HSE06 gives a complex of a Ti substitutional on Si and a C-on-Si antisite (Ti_Si–C_Si) in 4H-silicon carbide (space group P63mc, hexagonal) (4H polytype, charge -1, spin 1/2, on the quasi-cubic site of Si and the quasi-cubic site of Si, about C1 symmetry, nucleus: C with 4 C at 1.60 to 1.68 Å, part of the defect, 3.1 Å from the atom with the most spin) a ¹³C hyperfine tensor eigenvalue with the smallest absolute value of 55.0 MHz, an intermediate-magnitude principal value of the ¹³C hyperfine tensor of 55.2 MHz, a largest-magnitude principal component of the carbon-13 HFC tensor of 61.0 MHz and a core-polarization contribution to the ¹³C isotropic hyperfine coupling constant of -0.81 MHz.
HSE06 predicts that a complex of substitutional S and substitutional Al (S_C–Al_C) in carbon (space group Fd-3m, cubic) (charge 0, spin 1/2, about Cs symmetry, nucleus: C with 4 C at 1.51 to 1.55 Å, 3.92 Å from the atom with the most spin, mean of 2 alike) has a ¹³C hyperfine tensor eigenvalue with the smallest absolute value of 28.3 MHz, an intermediate-magnitude principal value of the ¹³C hyperfine tensor of 28.6 MHz, a largest-magnitude principal component of the carbon-13 HFC tensor of 34.1 MHz and a core-polarization contribution to the ¹³C isotropic hyperfine coupling constant of -1.00 MHz.